Calculated properties

Q: What does HSE06 on r²SCAN geometries give for an O atom (bonded to 4 Ga; to 3 Ga without the defect; 3.89 Å from the defect) at interstitial H (charge +1; as a hydroxyl; nearest metals Ga at 2.4 Å, Ga at 2.5 Å, Ga at 2.9 Å, In at 3.0 Å and Ga at 3.1 Å) in amorphous In-Ga-O with In:Ga = 1:5 (remark: such values missed their lab check; a learned potential made the glass; includes a lasting rearrangement of the glass)?
A: The ¹⁷O quadrupole coupling C_Q (eQV_zz/h) is 3.05 MHz.

Q: What does DFT-r2SCAN give for an O atom (bonded to 2 In and 1 Zn at 1.92 to 2.10 Å) in In-Ga-Zn oxide (amorphous, 5:1:3 metal atomic ratio) (non-defective cell, melt-quench realization 6) (remark: such values missed their lab check; a learned potential made the glass)?
A: The ¹⁷O quadrupole coupling C_Q (eQV_zz/h) is 3.97 MHz and the η (EFG) is 0.33.